Calculated properties

[HSE] Nb3Ru4Cu (space group I4/mmm), (100) surface, 6.6 Å film: density of states within about 0.2 eV of the Fermi level = 0.673 states/eV per atom
[GGA-PBEsol] W2B (space group I4/mcm), (101) surface, 9.0 Å film: density of states within about 0.2 eV of the Fermi level = 0.602 states/eV per atom